Simulation summary

CsBiMgSe3 [P21/m] | r²SCAN+rVV10 | Bader volume averaged over Cs sites 38.6 Å3 | Bader volume averaged over Bi sites 24.3 Å3 | Bader volume averaged over Mg sites 6.5 Å3 | Bader volume averaged over Se sites 40.8 Å3
V2MoTe6 [C2/m] | r²SCAN+rVV10 | Bader volume averaged over V sites 11.3 Å3 | Bader volume averaged over Mo sites 16.5 Å3 | Bader volume averaged over Te sites 32.0 Å3
ordered spinel Li2NiGe3O8 | r²SCAN+U | Bader volume averaged over Li sites 3.1 Å3 | Bader volume averaged over Ni sites 9.0 Å3 | Bader volume averaged over Ge sites 6.1 Å3 | Bader volume averaged over O sites 13.0 Å3
Sr2NiPdAl4 [Amm2] | r²SCAN | Bader volume averaged over Sr sites 20.5 Å3 | Bader volume averaged over Ni sites 29.0 Å3 | Bader volume averaged over Pd sites 33.5 Å3 | Bader volume averaged over Al sites 17.5 Å3